At the r2SCAN+rVV10 level, the etch step Cl(g) → Cl (on the site's own Si), with the surface's Si-Si parted (the first reaction of Cl• near the Si-Si chain bond of (*Si)(*SiH)2SiCl) on Si(110) whose top-layer Si atoms each carry one H (cell area 1.25 nm²) shows a d(Si–Cl) of the new bond in the product of 2.08 angstrom.
At the r2SCAN meta-GGA level, hydrogen-occupied oxygen vacancy (one H) in a-Al-Sn-Zn-O, metal atomic ratio Al:Sn:Zn = 1:2:4 (E$_F$ = E$_{CBM}$, μ referenced to ½O$_2$ and ½H$_2$) (remark: a learned potential made the glass; not checked against measurements; some of its traps are shallow in r2SCAN, and may ionise in a larger cell; at some sites another trap is over 1 eV lower) shows a standard deviation of the site-dependent formation energy for the charge state q = -1 of 0.61 eV.
According to HSE06 on r2SCAN geometries, an O atom (bonded to 3 Ga; to 4 Ga without the defect; 2.91 Å from the defect) at interstitial H (charge -1; as a hydroxyl; nearest metals Ga at 2.4 Å, In at 2.6 Å, Ga at 2.7 Å, Ga at 2.8 Å and Ga at 3.1 Å) in a-In-Ga-O (cation ratio In:Ga = 1:2) (remark: such values missed their lab check; a learned potential made the glass; metals trap two of the electrons, and in HSE06 such forms are almost never as stable as charge +1; includes a lasting rearrangement of the glass) has a C_Q(¹⁷O) of 4.86 MHz.
According to DD-r2SCAN, an interstitial H atom paired with S on a lattice site (H$_{\mathrm{i}}$–S$_{\mathrm{C}}$) in diamond (C) (M$_{tot}$ = 1 μ_B at q = 0, M$_{tot}$ = 0 μ_B at q = -1) (remark: such barriers missed their lab check, and real ones can be far lower) has a classical e⁻ capture barrier (CCD curve crossing, q$_{initial}$ = 0) of 0.01 eV and a non-radiative electron-capture barrier by Marcus theory, starting from charge state 0 of 0.01 eV.